Formula	Symmetry	Case	Method	Remark	Isotropic ⁶⁹Ga hyperfine coupling a [MHz]	Axial ⁶⁹Ga hyperfine coupling b (A∥ = a + 2b) [MHz]
wurtzite gallium nitride	-	pair made of the hydrogen interstitial and a substitutional calcium impurity at the gallium site, charge +1, spin 1/2, about C1 symmetry, nucleus: Ga with 4 N at 1.91 to 1.98 Å, 1.98 Å from the atom with the most spin	HSE06 hybrid DFT	the isotropic part lacks core polarization	-85.9	2.03
zinc-blende GaAs	F-43m	W on Ga's site, charge +1, spin 1, about Td symmetry, nucleus: Ga with 4 As at 2.45 to 2.46 Å, 8.01 Å from the atom with the most spin, mean of 12 alike	r²SCAN on HSE06 geometries	the isotropic part lacks core polarization; in a test radical the isotropic part was over 25% off the all-electron value	2.59	0.20
monoclinic gallium oxide	-	pair made of the lithium interstitial and a substitutional zinc impurity at the gallium site, charge +2, spin 1, on the Ga site with 4 O at a mean 1.84 Å, about Cs symmetry, nucleus: Ga with 4 O at 1.83 to 1.86 Å, 3.25 Å from the atom with the most spin	PBEsol on HSE06 geometries	the isotropic part lacks core polarization	-27.2	0.66
zinc-blende GaP	F-43m	Cu on Ga's site, charge 0, spin 1, about C3v symmetry, nucleus: Ga with 4 P at 2.34 to 2.37 Å, 3.9 Å from the atom with the most spin, mean of 3 alike	HSE06 hybrid DFT	sensitive to the k-mesh; rough, as it's sensitive to the k-mesh; the isotropic part lacks core polarization	-19.5	-0.46